Computed values

PbInBa$_2$P, slab cut parallel to the (010) plane, ≈10-Å-thick layer with the outermost In substituted by Ga, indices in the ordered crystal's lattice basis by r2SCAN meta-GGA -> electron affinity 3.0 eV
Mn$_3$Nb$_2$Ta in P4/mmm by DFT (PBEsol) -> E$_f$ -0.2 eV atom⁻¹
Sc$_3$SbSe$_2$ in C2/c, (010) face, slab thickness = 17.6 Å by vdW-DF3-opt1 -> work function 3.9 eV
TlAcSe$_2$ in R-3m, (11-20) face, slab thickness = 6.8 Å by r2SCAN meta-GGA -> calculated energy gap 1.2 eV
ZnCdSiGeAs$_4$ in I-4, point defect $\mathrm{Bi_{Ge}}$, 1 in every 5 substituted by DFT (PBEsol) -> calculated E$_{gap}$ (HOMO-LUMO) 0.000 eV
GaTi$_6$C in R-3, (11-20) face, slab thickness = 11.6 Å by HISS -> N(E) within ~0.2 eV of E$_F$ 0.545 states/eV per atom
6R-TaSe$_2$, point defect $\mathrm{Re_{Ta}}$ (site 2 of 2), 1 in every 8 substituted by HSE06 hybrid DFT -> N(E) within ~0.4 eV of E$_F$ 0.281 states/eV per atom
Al$_4$SeS$_3$Te$_2$ in Cm by DFT (PBEsol) -> arithmetic mean of the Voigt and Reuss shear moduli 19.19 GPa, Young's modulus (Voigt–Reuss–Hill average) 46.56 GPa, highest Γ-point phonon frequency of the simulation cell 465.1 1/cm, ΔH$_{mix}$ relative to Al$_2$Se$_2$Te (I41md) and Al$_2$S$_2$Te (I41md) 0.811 meV/atom, Poisson's ratio from the Hill-averaged bulk and shear moduli 0.213, aggregate compressional wave velocity V$_P$ 3.884 km s⁻¹
Ca2Au3Zn6 in P31m, neutral Au vacancy, 33-atom cell by r2SCAN meta-GGA -> average nearest-neighbor outward relaxation at the defect site -0.055 angstrom, maximum displacement of a host atom from its unrelaxed position 0.205 angstrom
B2 RuSi, point defect $\mathrm{Ag_{Ru}}$, 1 in every 16 substituted by BEEF-vdW (remark: doubtful: it includes the strain energy of another functional's geometry) -> substitutional energy 3.9 eV
ScSrAs in P4/nmm by r²SCAN+SOC (remark: doubtful: it includes the strain energy of another functional's geometry) -> E$_f$ -1.1 eV atom⁻¹
Na$_{2}$ScSbSeS$_{3}$ in Pm by DFT (PBEsol) -> volume per atom 22 A^3/atom
MgS$_2$ in Pa-3, (110) face, slab thickness = 8.6 Å by DFT (PBEsol) -> electron affinity 3.5 eV
tetragonal MoFeSr$_2$O$_6$ in I4/m, vanadium-on-Mo substitution, 1 in every 4 substituted by r²SCAN+rVV10 -> N(E) within ~0.4 eV of E$_F$ 0.163 states/eV per atom, spin polarization near the Fermi level -99.06 %, net spin magnetic moment per cell 17 Bohr magnetons, largest on-site spin moment 3.893 Bohr magnetons
AlY$_8$ in I4/mmm, (110) face, slab thickness = 22.1 Å by DFT (PBEsol) -> work function 3.0 eV
GaAl2N2As in P1 by optB86b-vdW -> N(E) within ~0.4 eV of E$_F$ 0.064 states/eV per atom
AlZn$_3$ in I4/mmm, point defect $\mathrm{Zn_{Al}}^{×}$, 32-atom host supercell, Zn-rich regime by BEEF-vdW (remark: doubtful: it includes the strain energy of another functional's geometry) -> formation energy 0.1 eV
Fe5Ni, (010) film, about 15 Å thick ({110} on the underlying cubic axes), with Mn for the outermost Fe by DFT (PBEsol) (remark: doubtful) -> mean nearest-neighbor separation 2.393 angstrom, separation of the outermost nuclei along the surface normal 13.43 angstrom, minimum distance d$_{min}$ from a substitution site to any atom in the rest of the slab 2.394 angstrom
SrAgZn2In in C2, Au substituting for Ag, 1 in 5 by PET-MAD-S 1.6 (machine-learned potential) -> substitutional energy -0.9 eV
Ba$_4$SSe$_3$ in R-3m, point defect $\mathrm{V_{Se}}^{×}$ (site 2 of 2), supercell size: 32 atoms by r2SCAN meta-GGA (remark: doubtful: the moment doesn't fit the electron count, so bands are partly filled on this k-mesh) -> net spin magnetic moment per cell 0.864 Bohr magnetons, largest on-site spin moment 0.021 Bohr magnetons
Sc$_4$GeAs$_2$Se in P2/m, point defect $\mathrm{Ti_{Sc}}$ (next to 3 As, 1 Ge and 2 Se), x_Ti = 12.5% by r²SCAN+SOC -> N(E) within ~0.4 eV of E$_F$ 0.289 states/eV per atom
AlGa$_5$InP$_7$ in Imm2 by r2SCAN meta-GGA -> lattice parameter a 3.898 angstrom, b 3.898 angstrom, c-axis lattice parameter 38.75 angstrom
NiPdSrSb$_2$ in P4/nmm, (100) face, slab thickness = 4.5 Å by r2SCAN meta-GGA -> mean nearest-neighbor separation 2.627 angstrom, geometric slab thickness excluding atomic radii 2.867 angstrom, shortest interatomic distance 2.469 angstrom
Sn$_4$CdTe$_5$ in I4 by MACE-MPA-0 (machine-learned potential) -> volume per atom 32 A^3/atom